Calculated properties

We ran DFT (r2SCAN) on CoIn2SnO6 (R3, No. 146) and found that its calculated band gap is 0.38 eV.
When a random alloy of GaSb0.378P0.622 (F-43m) is calculated with hybrid DFT (HSE06), the calculated band gap is 1.54 eV.
We ran hybrid DFT (HSE06) on a random solid solution of ZnSn0.625Ge0.375P2 (I-42d, No. 122) and found that its calculated band gap is 1.76 eV.
When a random alloy of Sr1.9Ba1.1V2O8 (R-3m) is calculated with hybrid DFT (HSE06) (remark: The cell didn't keep the structure that is given, since the atoms of one kind of site moved 0.17 Å together, so its values are those of a distorted form), the calculated band gap is 5.33 eV.
When CaV4O10 (Pmm2) is calculated with DFT (r2SCAN), the calculated band gap is 0.00 eV.
When V5Ga2C3 (R-3m, No. 166) is calculated with DFT (r2SCAN), the calculated band gap is 0.00 eV.
We ran hybrid DFT (HSE06) on a random solid solution of CuIn0.125Ga0.875Se2 (I-42d, No. 122) and found that its calculated band gap is 1.26 eV.
We ran hybrid DFT (HSE06) on a random solid solution of Hf0.625V0.375O2 (P21/c, No. 14) and found that its calculated band gap is 2.41 eV.
We ran hybrid DFT (HSE06) on a random solid solution of V1.5Cr1.5S4 (C2/m, No. 12) and found that its calculated band gap is 0.82 eV.
We ran DFT (r2SCAN) on scandium monocarbide (Pnma, No. 62) and found that its calculated band gap is 0.00 eV. Experiment gives ScC (Fm-3m) a band gap of 0 eV (a metal, no gap).
When Ni3P2S8 (P-3m1, No. 164) is calculated with r2SCAN+rVV10, the calculated band gap is 1.09 eV.
When a random solid solution of AgAl0.25Ga0.75Se2 (I-42d, No. 122) is calculated with hybrid DFT (HSE06), the calculated band gap is 1.60 eV.
When a random solid solution of Ni0.375Mg0.625TiO3 (R-3, No. 148) is calculated with hybrid DFT (HSE06), the calculated band gap is 4.50 eV.
When a random solid solution of AgIn0.5Sc0.5O2 (R-3m, No. 166) is calculated with hybrid DFT (HSE06), the calculated band gap is 2.60 eV.
When BaCu8P4 (I4/m, No. 87) is calculated with DFT (r2SCAN), the calculated band gap is 0.00 eV.
We ran hybrid DFT (HSE06) on a random solid solution of (Gd0.75Dy0.25)2O3 (Ia-3, No. 206) (remark: 4f levels left out) and found that its calculated band gap is 5.23 eV.